First-principles data

compound & symmetry & case & functional & remark & result \\
\hline
Ge$_3$Se$_2$S & C2/m, no. 12 & CB electrons & r2SCAN + spin-orbit coupling & The undoped crystal's own electrons and holes change the coefficient by 10 μV/K or more up to 10¹⁹ per cm³ at 300 K, up to 10¹⁹ at 600 K and up to 10²⁰ at 900 K, and the second set's often at heavier doping and lower temperature too. Those values, of which some even have their sign reversed, hang on the gap, and on giving electrons and holes the same relaxation time. r2SCAN can close a real gap. HSE06 gives these bands a gap of 0.15 eV & 900 K Seebeck coefficient when doped to 1e+18 carriers per cubic centimeter 38 μV/K; 900 K Seebeck coefficient when doped to 1e+19 carriers per cubic centimeter -12 μV/K; 900 K Seebeck coefficient when doped to 1e+20 carriers per cubic centimeter -206 μV/K; 900 K Seebeck coefficient when doped to 1e+21 carriers per cubic centimeter -126 μV/K \\
Cd2OS & Cm & electrons & r2SCAN + spin-orbit coupling & The undoped crystal's own electrons and holes change the coefficient by 10 μV/K or more up to 10¹⁸ per cm³ at 900 K, and the second set's often at heavier doping and lower temperature too. Those values hang on the gap, and on giving electrons and holes the same relaxation time. r2SCAN usually makes a gap too narrow. HSE06 gives these bands a gap of 1.19 eV & 900 K Seebeck coefficient when doped to 1e+18 carriers per cubic centimeter -253 μV/K; 900 K Seebeck coefficient when doped to 1e+19 carriers per cubic centimeter -189 μV/K; 900 K Seebeck coefficient when doped to 1e+20 carriers per cubic centimeter -72 μV/K \\
BaPdO3 & P63mc & holes & r2SCAN + spin-orbit coupling & - & 900 K Seebeck coefficient when doped to 1e+18 carriers per cubic centimeter 846 μV/K; 900 K Seebeck coefficient when doped to 1e+19 carriers per cubic centimeter 647 μV/K; 900 K Seebeck coefficient when doped to 1e+20 carriers per cubic centimeter 449 μV/K; 900 K Seebeck coefficient when doped to 1e+21 carriers per cubic centimeter 250 μV/K \\
ScNbO4 & C2/m & holes & HSE06 + spin-orbit coupling & The holes are so heavy that they may hop rather than move in bands, which the calculation assumes & 900 K Seebeck coefficient when doped to 1e+18 carriers per cubic centimeter 884 μV/K; 900 K Seebeck coefficient when doped to 1e+19 carriers per cubic centimeter 685 μV/K; 900 K Seebeck coefficient when doped to 1e+20 carriers per cubic centimeter 487 μV/K; 900 K Seebeck coefficient when doped to 1e+21 carriers per cubic centimeter 287 μV/K \\